compound	system	functional	remark	¹⁷O A_iso [MHz]	oxygen-17 anisotropic hyperfine constant b, defined by A∥ = a + 2b [MHz]
alpha-quartz silica	selenium incorporated on the oxygen sublattice, charge +1, spin 1/2, about C1 symmetry, nucleus: O with 2 Si at 1.59 to 1.64 Å, 3.0 Å from the atom with the most spin	r²SCAN on HSE06 geometries	in a test radical the isotropic part was over 25% off the all-electron value	-2.55	-4.60